Computed values

| Compound | Symmetry | Case | Method | Remark | Result |
|---|---|---|---|---|---|
| pristine Ru(0001) | - | C atom (bonded to 3 H and Al, and to Ru of the surface; C-Al 2.01 Å, C-surface Ru 2.54 Å; one of 2 alike) of intact adsorbed AlMe3, coverage 0.99 per nm² | RPBE ΔSCF on r²SCAN+rVV10 geometries | not checked against measurements; at best metastable, as a reacted form is lower | C 1s core-level shift (CLS) referenced to C coordinated by 3 H and Al in the free AlMe3 molecule, aligned to the vacuum level by adding the adsorbate-free surface's work function -1.09 eV |
| c-Si | - | C interstitial complexed with Te on a lattice site, charge +2, atom: C with 4 Si at 1.80 to 1.95 Å, part of the defect | PBEsol ΔSCF on r²SCAN geometries | such values missed their lab check; one k-point can split like atoms by about 0.3 eV | C 1s binding energy minus that of carbon substituting for silicon in charge state 0 -0.44 eV |
| O-terminated TiN(111) (1 ML of O on the sites of the next N layer, with H on one third of the O atoms) | - | C atom (in C3H9Si; bonded to 3 H and Si; one of 3 alike) of the adsorbed product of the step O-H* + SiMe3(NMe2) → O-SiMe3* + HNMe2, coverage 1.08 per nm² | RPBE ΔSCF on r²SCAN+rVV10 geometries | not checked against measurements; an idealized termination; the product may have lower forms; the hole is probably overscreened in this small cell | C 1s BE shift from C attached to 3 H and one Si in TMSDMA vapor, after addition of the adsorbate-free substrate's work function -1.81 eV |
| (2×2)-O_fcc/Ir(111) at θ_O = 0.25 | - | C atom (in CH3Al; bonded to 3 H and Al) of reacted AlHMe2 (split into CH3Al (on Ir and O), H (on Ir) and CH3 (on O)), coverage 0.98 per nm² | r²SCAN ΔSCF on r²SCAN+rVV10 geometries | not checked against measurements; other products may be lower | core-level C 1s binding-energy shift (relative to C bonded to 3 H and Al in gaseous AlHMe2, after adding the adsorbate-free surface's work function) -0.94 eV; initial-state part of the C 1s shift (relative to C bonded to 3 H and Al in gaseous AlHMe2, after adding the adsorbate-free surface's work function) 0.93 eV; final-state (screening) part of the C 1s shift (relative to C bonded to 3 H and Al in gaseous AlHMe2, after adding the adsorbate-free surface's work function) -1.87 eV |
| 2H-MoS2 | P63/mmc | C on S's site next to interstitial H, 2H polytype, at the measured lattice, charge -1, atom: C with 1 H at 1.09 Å and 3 Mo at 2.11 Å, part of the defect | r²SCAN ΔSCF | such values missed their lab check | C 1s binding energy minus that of carbon substituting for sulfur in charge state -2 0.96 eV; C 1s BE shift due to initial-state effects, relative to the C-on-S defect at q = -2 0.54 eV; core-hole screening contribution to the C 1s binding-energy shift with respect to substitutional C_S with charge -2 0.42 eV |
| α-cristobalite SiO₂(101) slab with single (Q3) silanols at a coverage of 4.9 nm⁻² | - | C atom (in C2H6AlO; bonded to 2 H, C and Al) of the adsorbed product of the step O-AlEt2* + H2O → O-AlEt(OH)* + C2H6 (earlier: AlEt3 monomer binds at O-H and loses Et as C2H6), coverage 0.61 per nm² | PBEsol ΔSCF on r²SCAN+rVV10 geometries | not checked against measurements; the product may have lower forms | C 1s BE shift from C bound to 2 H, C and Al in gas-phase TEAl -0.29 eV |
| pristine Mo(110) | - | C atom (in CH3; bonded to 3 H, and to 3 Mo of the surface) of reacted AlHMe2 (split into CH3Al (on Mo), H (on Mo) and CH3 (on Mo)), coverage 0.89 per nm² | RPBE ΔSCF on r²SCAN+rVV10 geometries | not checked against measurements; other products may be lower | core-level C 1s binding-energy shift (relative to C bonded to 3 H and Al in gaseous AlHMe2, after adding the adsorbate-free surface's work function) -0.96 eV |
| bare monoclinic HfO2(-111) | - | C atom (bonded to 3 H and C; one of 2 alike) of intact adsorbed iPrOH, coverage 0.76 per nm² | HSE06 ΔSCF on r²SCAN+rVV10 geometries | not checked against measurements | core-level C 1s binding-energy shift (relative to C bonded to 3 H and C in gaseous iPrOH) -0.18 eV |
| clean amorphous InGaZnO₄ surface | - | C atom (in C4H10Ga; bonded to 3 H and C; one of 2 alike) of reacted GaEt3 (split into C4H10Ga (on O) and C2H5 (on Ga)), coverage 0.86 per nm² | HSE06 ΔSCF on r²SCAN+rVV10 geometries | not checked against measurements; one small patch, and a learned potential made the glass; other products may be lower | ΔE_B(C 1s) relative to C bound to 3 H and C in the free Ga(C2H5)3 molecule -0.46 eV |
| pristine AlN(101̄0) | - | C atom (in C2H5O; bonded to 3 H and C) of reacted EtOH (split into C2H5O (on Al) and H (on N)), coverage 1.08 per nm² | PBEsol ΔSCF on r²SCAN+rVV10 geometries | not checked against measurements; other products may be lower | core-level C 1s binding-energy shift (relative to C bonded to 3 H and C in gaseous EtOH) -1.02 eV |
| monoclinic ZrO₂(1̄11) hydroxylated to 4.5 bridged OH groups/nm² | - | C atom (in C7H12HfNO; bonded to H, 2 C and Hf; one of 5 alike) of the adsorbed product of the step O-Hf(C5H5)(NMe2)2* + H2O → O-Hf(C5H5)(NMe2)(OH)* + HNMe2 (earlier: HfCp(NMe2)3 binds at O-H and loses NMe2 as HNMe2), coverage 0.75 per nm² | PBEsol ΔSCF on r²SCAN+rVV10 geometries | not checked against measurements; the product may have lower forms | ΔE_B(C 1s) vs. C bonded to H, 2 C and Hf in HfCp(NMe2)3(g) -0.36 eV |
| pristine RuAl(110) | - | C atom (in C4F3; bonded to C, and to 2 Ru and Al of the surface) of reacted hexafluorobutadiene (split into 3 × F (on Al and Ru) and C4F3 (on Al and Ru)), coverage 1.00 per nm² | r²SCAN ΔSCF on r²SCAN+rVV10 geometries | not checked against measurements; other products may be lower | C 1s CLS (reference: C bonded to 2 F and C in C₄F₆ gas, adsorbate-free surface WF added) -8.09 eV; initial-state component of the C 1s binding-energy shift with respect to C bonded to 2 F and another C in the free C₄F₆ molecule (vacuum-referenced by adding the adsorbate-free surface's work function) -3.94 eV; core-hole relaxation part of the work-function-corrected ΔE_B(C 1s) w.r.t. C attached to 2 F and C in gas-phase C₄F₆ (adsorbate-free surface's φ added) -4.15 eV |
| pristine NiAl(110) | - | C atom (bonded to 3 H and N; one of 8 alike) of intact adsorbed Zr(NMe2)4, coverage 1.08 per nm² | PBEsol ΔSCF on r²SCAN+rVV10 geometries | not checked against measurements | C 1s binding energy shift relative to C bonded to 3 H and N in gas-phase Zr(NMe2)4, with the work function of the adsorbate-free surface added -0.82 eV |
| amorphous Si₃N₄ bearing 4.3 NH₂ groups and 4.3 NH groups per square nanometer | - | C atom (in C6H18HfN3; bonded to 3 H and N; one of 6 alike) of the adsorbed product of the step N-H* + Hf(NMe2)4 → N-Hf(NMe2)3* + HNMe2, coverage 0.86 per nm² | r²SCAN ΔSCF on r²SCAN+rVV10 geometries | not checked against measurements; one small patch, and a learned potential made the glass; the surface is metastable, as it has a lower form; the product may have lower forms | C 1s core-level shift with respect to C bound to 3 H and N in gas-phase Hf(NMe2)4 -1.07 eV; initial-state C 1s CLS vs C bonded to 3 H and N in Hf(NMe2)4(g) -0.23 eV; final-state contribution to the C 1s binding energy shift relative to C bonded to 3 H and N in gas-phase Hf(NMe2)4 -0.84 eV |
| dimerized (100) surface of Si₀.₅Ge₀.₅ with (2×1) periodicity and one hydrogen atom adsorbed on each dimer atom | - | C atom (in C4H9O; bonded to 2 H and 2 C; one of 2 alike) of reacted butanal (turned into C4H9O (with H from the slab, on Si)), coverage 0.82 per nm² | HSE06 ΔSCF on r²SCAN+rVV10 geometries | not checked against measurements; one random arrangement of the alloy; other products may be lower | core-level C 1s binding-energy shift (relative to C bonded to 2 H and 2 C in gaseous butanal, 1.52 and 1.52 Å from its heavy neighbours) -1.69 eV |
| bare alpha-Al₂O₃ (0001) | - | C atom (bonded to H, O and 2 C) of intact adsorbed AlMe2(OiPr), coverage 0.73 per nm² | PBEsol ΔSCF on r²SCAN+rVV10 geometries | not checked against measurements; at best metastable, as a reacted form is lower | ΔE_B(C 1s) relative to C bound to H, O and 2 C in the free Me2Al(OiPr) molecule 0.12 eV |
| 4H-SiC | - | S substituting for Si, 4H polytype, charge -2, on the Si site with 4 C at 1.88 to 1.89 Å, atom: C with 3 Si at 1.84 to 1.91 Å and 1 S at 1.86 Å, 1.9 Å from the defect | PBEsol ΔSCF on r²SCAN geometries | such values missed their lab check | C 1s core-level shift relative to the same site in the perfect crystal -0.43 eV; C 1s core-level binding energy shift relative to the average over C sites in the perfect crystal -0.45 eV |
| pristine W(110) | - | C atom (bonded to 3 F and C; C-F 1.34 to 1.35 Å, C-C 1.51 Å) of intact adsorbed hexafluoroacetylacetone (enol), coverage 0.88 per nm² | PBEsol ΔSCF on r²SCAN+rVV10 geometries | not checked against measurements | core-level C 1s binding-energy shift (relative to C bonded to 3 F and C in gaseous Hhfac, 1.32, 1.34, 1.35 and 1.54 Å from its heavy neighbours, after adding the adsorbate-free surface's work function) -2.41 eV |